First-principles data

We ran HSE12 on monoclinic ordered Cd₂Sn₀.₅Ge₀.₅O₄ [C2/m, monoclinic] (+1.5% isotropic strain within the (010) plane) and found that its calculated bandgap energy is 2.33 eV.
When LuHf2Ir3Co3In3 [Imm2] is calculated with PET-OMat-S (machine-learned potential) (remark: not the ground state), the transverse elastic wave velocity in the polycrystal is 2.075 km/s and the Debye temperature from elastic constants is 271.2 K.
We ran PBEsol on trigonal LuHfSbO₆ [P312, trigonal] and found that its B0 is 157 GPa.
We ran PBEsol on Mg2Cd5Te7 [R3m] and found that its Debye temperature from elastic constants is 164.6 K.
When Cr2Ni3Pt3 [Fmmm] is calculated with LDA, the electronic DOS in a window of about ±0.4 eV centered on the Fermi energy is 1.268 states/eV per atom, the near-EF spin polarization is 59.61 % and the maximum local spin moment is 2.264 μB.
When indium vanadate-V is calculated with PBEsol+DMFT, the maximum long-time d-shell magnetic moment in the paramagnetic phase is 0.065 μB and the largest instantaneous d-electron local moment is 1.453 μB.
When Rb2TeCl4I2 [I4/mmm] (at 4.5 GPa) is calculated with r2SCAN+D3(BJ)-ATM, the average volume per atom is 29.1 Å³/atom.
We ran HISS+SOC on PdIn2 [I4/mcm] (remark: doubtful) and found that its electronic DOS in a window of about ±0.2 eV centered on the Fermi energy is 0.316 states/eV per atom.
When rhombohedral In₇N₃Sb₄ [R3, rhombohedral] (at 4 gigapascals) is calculated with r2SCAN, the average volume per atom is 23.4 Å³/atom.
We ran r2SCAN on BaMgGeSe4 [P4/nbm] and found that its average volume per atom is 31.2 Å³/atom.
When monoclinic Pt₃TeS₅ [Cm, monoclinic] (+3% axial strain in the [010] direction) is calculated with BEEF-vdW (remark: doubtful: it relaxed to a cell whose proportions differ from the given one's by over 8%), the average volume per atom is 22.5 Å³/atom.
When rhombohedral Cd₆ZnS₇ [R3m, rhombohedral] is calculated with AM05, the average electron effective mass is 0.13 m₀.